Calculated properties

Sc2HfAg [#123] by r²SCAN => V_zz at the Sc nucleus -0.75 ×10²¹ V/m², asymmetry parameter of the electric field gradient at Sc 0.00, absolute value of the nuclear quadrupole coupling constant of scandium 3.97 MHz, position of the highest-frequency peak in the scandium NQR spectrum 0.850 MHz, V_zz at the Hf nucleus 5.32 ×10²¹ V/m², asymmetry parameter of the electric field gradient at Hf 0.00
LuNbO4 [P2/c] by r²SCAN => V_zz at the Lu nucleus -7.96 ×10²¹ V/m², asymmetry parameter of the electric field gradient at Lu 0.85, absolute value of the nuclear quadrupole coupling constant of lutetium 672 MHz, position of the highest-frequency peak in the lutetium NQR spectrum 133 MHz, V_zz at the Nb nucleus -12.9 ×10²¹ V/m², asymmetry parameter of the electric field gradient at Nb 0.09
PrBS3 [#33] by r²SCAN => V_zz at the B nucleus 2.51 ×10²¹ V/m², asymmetry parameter of the electric field gradient at B 0.09, absolute value of the nuclear quadrupole coupling constant of boron 2.47 MHz, position of the highest-frequency peak in the boron NQR spectrum 1.23 MHz
SrCaMnTiO6 [#4] by r²SCAN+U => V_zz at the Ti nucleus 0.199 ×10²¹ V/m², asymmetry parameter of the electric field gradient at Ti 0.46, absolute value of the nuclear quadrupole coupling constant of titanium 1.19 MHz, position of the highest-frequency peak in the titanium NQR spectrum 0.249 MHz
Mg2AgGa3 [Fmmm] by r²SCAN => V_zz at the Ag nucleus 7.89 ×10²¹ V/m², asymmetry parameter of the electric field gradient at Ag 0.07
Nb3Ni20B6 [#225] by r²SCAN => V_zz at the B nucleus 0.25 ×10²¹ V/m², asymmetry parameter of the electric field gradient at B 0.00, absolute value of the nuclear quadrupole coupling constant of boron 0.242 MHz, position of the highest-frequency peak in the boron NQR spectrum 0.121 MHz
C7H13NO4 [#7] by r²SCAN+rVV10 => V_zz at the N nucleus -7.00 ×10²¹ V/m², asymmetry parameter of the electric field gradient at N 0.38, absolute value of the nuclear quadrupole coupling constant of nitrogen 3.46 MHz, position of the highest-frequency peak in the nitrogen NQR spectrum 2.92 MHz
LiCoCl3 [#11] by r²SCAN+U+rVV10 => V_zz at the Li nucleus 0.08 ×10²¹ V/m², asymmetry parameter of the electric field gradient at Li 0.20, absolute value of the nuclear quadrupole coupling constant of lithium 0.077 MHz, position of the highest-frequency peak in the lithium NQR spectrum 0.039 MHz, V_zz at the Co nucleus 0.49 ×10²¹ V/m², asymmetry parameter of the electric field gradient at Co 0.55